First-principles data

DFT-LDA run on AgMgRbTe2 (I-4m2), [001] axis strained uniaxially by +0.5% finished: strain energy Es = 0.070 meV atom⁻¹, stress along the uniaxial loading direction (positive for tension) = 0.183 GPa
optB86b-vdW run on arsenic triselenide (As2Se3) (P-3m1), (0001) biaxial strain, ε = +0.8% finished: strain energy Es = 1.029 meV atom⁻¹, mean in-plane stress σ∥ (positive = tensile) = 0.909 GPa
DFT (r2SCAN) run on AlAs3Ga2 (I-4m2), (001) biaxial strain, ε = +2% finished: strain energy Es = 6.543 meV atom⁻¹, mean in-plane stress σ∥ (positive = tensile) = 2.299 GPa
DFT (r2SCAN) run on K4SiGeP4 (I222), +2% uniaxial strain along [001], other dimensions held finished: strain energy Es = 1.604 meV atom⁻¹, stress along the uniaxial loading direction (positive for tension) = 0.894 GPa